{"compound": "B2 Ga1 N2 P1", "space_group": "Amm2, #38", "method": "DFT (LDA)", "remark": "doubtful: it includes the strain energy of another functional's geometry", "energy of formation [eV per atom]": -0.4}
{"compound": "B20 RuGe", "space_group": "P213", "method": "SevenNet-0 (machine-learned potential)", "energy of formation [eV per atom]": -0.4}
{"compound": "ordered Mg0.5Zn0.5O", "space_group": "P3m1, #156", "method": "DFT (LDA)", "remark": "doubtful: it includes the strain energy of another functional's geometry", "energy of formation [eV per atom]": -2.6}
{"compound": "ordered Ta0.4Nb0.6As", "space_group": "C2/m, #12", "method": "TPSS", "remark": "doubtful: it includes the strain energy of another functional's geometry", "energy of formation [eV per atom]": -0.3}